Task: estimate the r²SCAN-L result for a neutral Ag vacancy defect (site 3 of 4) in Ag9Zn2Al in No. 123 (24-atom cell).
Answer: density of states within about 0.4 eV of the Fermi level 0.295 states/eV per atom

Q: What does DFT-PBEsol give for Si substituting for Al in MnCo2Al in P4/mmm (1 in 8)?
A: The lattice constant a is 3.947 Å, the lattice constant c is 2.845 Å, the mean distance from the doped site to its 8 nearest neighbours is 2.387 Å and the change in volume per atom is -0.428 %.